Calculated properties

Calculations on BaBi2O6 (P-31m, trigonal) with Meep, on r2SCAN with the gap of HSE06 yield an ER of the wire-grid polarizer (WGP) at 193 nm of 12.8 dB and a transmittance of the wire-grid polariser at a wavelength of 193 nm of 48 %.
Calculations on Fe2CoAl (P4/nmm) with phonons alone in PBEsol, with the spins held in order, at 300 K yield an intrinsic (phonon-limited) resistivity ρ at 300 K of 10.49 μΩ·cm and an electronic mean free path ℓ (300 K, phonon scattering only) of 18.4 nm.
With isotropic Eliashberg theory in r2SCAN, we obtain for Zr4C3O (Cmmm, orthorhombic) a superconducting T_c within the isotropic approximation to Eliashberg theory of 0.6 K.
Calculations on InGeTe (R-3m, rhombohedral) with Boltzmann equation in r2SCAN+rVV10 yield an off-diagonal share of the lattice thermal conductivity at 300 K from r2SCAN Boltzmann transport of 0.30 % and a mean relative phonon linewidth at 300 K (dispersion-corrected r2SCAN) of 0.6 %.
When CaO (Fm-3m) is measured, the bulk modulus is 112.5 GPa (rock salt, 298 K, adiabatic, from single-crystal elastic constants, ultrasonic pulse). Calculations on rock-salt CaO (Fm-3m) with r2SCAN, Reuss's bound at 300 K yield a r2SCAN Reuss-averaged bulk modulus at 300 K of 111.1 GPa.
With r2SCAN+rVV10, we obtain for MgGa2SnAs4 (I-42m, tetragonal) an average volume per atom of 24.8 Å^3/atom.
Calculations on the BeZnSi2P4(102) surface (I-42m, tetragonal) with DFT (r2SCAN) yield an ionization potential (IP) of 5.68 eV.
Calculations on Li5Cu2Ni3O10 (P-1, triclinic) (gap: HSE06, wavelength: 248, period: 100, width: 30, height: 225) with Meep, on r2SCAN with the gap of HSE06 yield an ER of the wire-grid polarizer (WGP) at 248 nm of 50.7 dB and a transmittance of the wire-grid polariser at a wavelength of 248 nm of 30 %.
With HSE06, with r2SCAN's spin-orbit correction, we obtain for Ba2GeTe2Se2 (P2_1/m, monoclinic) a theoretical bandgap of the photodiode absorber of 1.44 eV.
Calculations on wurtzite GaP (P63mc) with hybrid DFT (HSE06) yield a total magnetic moment per atom of 0.00 μB/atom.
Calculations on NaHoSe2 (R-3m, rhombohedral) (temperature: 300, grain: 20) with DFT (r2SCAN) yield a r2SCAN Boltzmann-transport lattice thermal conductivity κ_l along the best-conducting direction at 300 K of 4.32 W/(m K), a Tr(κ_L)/3 of the isotopically pure material at 300 K (BTE, r2SCAN functional) of 3.39 W/(m K), a Γ_4ph/Γ_total of heat-carrying phonons at 300 K (r2SCAN, BTE) of 12.3 %, a mean free path above which phonons carry half of the heat at 300 K (Boltzmann transport, r²SCAN) of 17.3 nm, a phononic thermal conductivity κ_ph parallel to the crystallographic a axis at 300 K from the BTE at the r2SCAN level of 4.32 W/(m K) and a phonon thermal conductivity along b at 300 K from r²SCAN Boltzmann transport calculations of 4.32 W/(m K).
Calculations on InIr2O6 (P2_1/m, monoclinic) with hybrid DFT (HSE06) yield a theoretical bandgap of 0.63 eV.